With HSE06, we obtain for La2N2Se (101) [C2/c, No. 15] (outermost layer La, subsurface N2Se, from the bulk band edges) a valence band maximum below the vacuum level of 2.72 eV.
With r²SCAN, we obtain for Ta3Ga2 (110) [P4/mbm, No. 127] (outermost layer half a layer of Ta2Ga2, subsurface Ga) a work function φ of 4.46 eV.
Calculations on a vanadium atom occupying a beryllium lattice site in antifluorite beryllium carbide with r2SCAN with HSE06 band edges yield a ZPL energy for electron capture by the +2 charge state of 1.34 eV, a lattice relaxation energy for electron capture by the +2 charge state of 0.47 eV, an average phonon energy for electron capture in charge state +2 of 106 meV, a lower bound on the Huang–Rhys factor S for electron capture in charge state +2 of 4.4, a classical CC-diagram barrier to nonradiative electron trapping by a defect of charge +2 of 0.41 eV and an Eem (radiative e⁻ capture, initial charge +2) of 0.87 eV.
With r²SCAN, we obtain for P on Te's site next to a vacancy of Cd in zinc-blende CdTe [F-43m] (remark: the host may rearrange around P_Te–v_Cd(+1); the host may rearrange around P_Te–v_Cd(0); P_Te–v_Cd can rearrange into a lower defect) a metastable (+1/0) level relative to the valence band maximum of 0.48 eV.
With HSE06, we obtain for interstitial titanium (Ti_i) diffusion in 4H-silicon carbide (+2 charge state, unpaired electrons: 2) (remark: this method missed its lab check) an Em in the (0 0 1) plane of 3.02 eV.
Calculations on a sulfur vacancy in Th2S5 [Pbcn, No. 60] (Wyckoff 8d, x = 0.1, y = 0.4, z = 0.15) with HSE06 yield a (+2/0) level relative to the valence band maximum of 0.38 eV, a (+2/0) level's depth below the conduction band minimum of 2.35 eV, a (0/-2) level relative to the valence band maximum of 2.48 eV and a (0/-2) level's depth below the conduction band minimum of 0.25 eV.
With HSE06, we obtain for Ca2MgO3 (10-11) [P-3m1, No. 164] (outermost layer half a layer of O, subsurface Ca, O and Mg, from the bulk band edges) a valence band maximum below the vacuum level of 5.54 eV.
Calculations on interstitial H in BaTeS3 [Pnma] (in the growth that favours it most) with r2SCAN+rVV10 with HSE06 band edges yield a formation energy with the Fermi level at midgap of 1.27 eV.
Calculations on hydrogen at an interstitial site in KNa2P3O9 [P-1, No. 2] with r2SCAN with HSE06 band edges yield a (+1/-1) level relative to the valence band maximum of 3.96 eV and a (+1/-1) level's depth below the conduction band minimum of 3.20 eV.
With HSE06, we obtain for Al on Si's site next to C on N's site in Si2N2O [Cmc21] (remark: the host may rearrange around Al_Si–C_N(+2)) a metastable (+2/+1) level relative to the valence band maximum of 1.25 eV and a metastable (+2/+1) level's depth below the conduction band minimum of 5.35 eV.
Calculations on a dilute Se solute in Mo2C [Pbcn] with r²SCAN (remark: it replaces C) yield an enthalpy of solution at saturation of 4.73 eV and a volume change ΔV of 15.4 Å³ per solute atom.
Calculations on Ti2Pt2GaSb (112) [I-42d, No. 122] (outermost layer Ti, subsurface Ti and 2 Pt, from the bulk band edges) with HSE06 yield a CBM depth below vacuum of 2.77 eV.